| Crystal | Space group | System | Functional | Remark | Result |
|---|---|---|---|---|---|
| YbPb | P4/mmm | (101) surface, 8.3 Å film | MS-PBEl | doubtful | electronic DOS in a window of about ±0.2 eV centered on the Fermi energy 0.393 states/eV per atom |
| Hf2NbGe | P4/mmm | (110) surface, 9.8 Å film | PBEsol | - | electronic DOS in a window of about ±0.2 eV centered on the Fermi energy 0.845 states/eV per atom |
| Fe₃Ni₇ | No. 12 | - | r²SCAN | - | electronic DOS in a window of about ±0.2 eV centered on the Fermi energy 0.643 states/eV per atom; spin polarisation in the vicinity of the Fermi level -56.00 %; maximum site-projected spin moment 3.188 μB |
| Ta₄Mo | - | thin film exposing the (001) face, film thickness ~8 Å, {100}-oriented with respect to the parent cubic axes, Nb in place of the outermost Ta | PBEsol | - | electronic DOS in a window of about ±0.2 eV centered on the Fermi energy 1.183 states/eV per atom |
| Y₄Ag₂ZnAl (10-10) surface | No. 166 | t_film = 5.8 Å | PBEsol | - | electronic DOS in a window of about ±0.2 eV centered on the Fermi energy 0.938 states/eV per atom |
| SrAgZn₂In (100) surface | No. 44 | t_film = 4.3 Å | PBEsol | - | electronic DOS in a window of about ±0.2 eV centered on the Fermi energy 0.618 states/eV per atom |
| La₄Sn₂O (100) surface | No. 139 | t_film = 9.6 Å | PBEsol | - | electronic DOS in a window of about ±0.2 eV centered on the Fermi energy 1.229 states/eV per atom |
| Ti₂IrSi₂ (010) surface | No. 12 | t_film = 5.8 Å | PBEsol | - | electronic DOS in a window of about ±0.2 eV centered on the Fermi energy 1.074 states/eV per atom |
| LaSi | - | (001) film, about 12 Å thick, with Y for the outermost La | r²SCAN | - | electronic DOS in a window of about ±0.2 eV centered on the Fermi energy 0.833 states/eV per atom |
| PtNb₂S₄Se₂ | No. 12 | two-dimensional crystal, 1L | SOGGA | - | electronic DOS in a window of about ±0.2 eV centered on the Fermi energy 0.190 states/eV per atom |
| PtInF₆ | No. 12 | two-dimensional crystal, 1L | r²SCAN+rVV10 | doubtful: the average over energy may be far from the value at the Fermi level itself, and can even change the other way | electronic DOS in a window of about ±0.2 eV centered on the Fermi energy 0.643 states/eV per atom |
| LiUN2 | I41/amd | (001) surface, 13.8 Å film | PBEsol | - | electronic DOS in a window of about ±0.2 eV centered on the Fermi energy 0.950 states/eV per atom; spin polarisation in the vicinity of the Fermi level 96.85 %; maximum site-projected spin moment 0.942 μB |